GaAl4P4As in Cm, neutral Al-on-P antisite (site 2 of 4), 30-atom cell, from the pure elements / r2SCAN / formation energy: 4.8 eV
orthorhombic Co3TaTi2(001) slab in Imma, 11.8 Å thick / PBEsol / density of states within about 0.2 eV of the Fermi energy: 1.021 states/eV per atom
rhombohedral RuLiO3 in R-3c / r2SCAN / lattice parameter along the a axis: 5.066 Å / unit cell dimension c: 12.96 Å / ρ: 5.398 g/cm3 / average distance from each atom to its closest neighbor: 1.895 Å / minimum interatomic distance: 1.886 Å
orthorhombic Al8Co2Fe(001) slab in Immm, 10.6 Å thick / PBEsol (remark: not the ground state) / average distance from each atom to its closest neighbor: 2.416 Å / geometric slab thickness excluding atomic radii: 9.170 Å / minimum interatomic distance: 2.325 Å